Q: What does DD-PBE0 on HSE06 geometries give for a vacancy of Si next to interstitial O in diamond cubic Si [Fd-3m] (charge -1, spin 1/2, about C2v symmetry, nucleus: Si with 4 Si at 2.36 to 2.38 Å, 2.38 Å from the atom with the most spin, mean of 2 alike) (remark: rough, as it's sensitive to the k-mesh; the isotropic part lacks core polarization)?
A: The Fermi-contact hyperfine coupling a for silicon-29 is -22.8 MHz and the axial component b of the ²⁹Si hyperfine tensor (A∥ = a + 2b) is -4.24 MHz.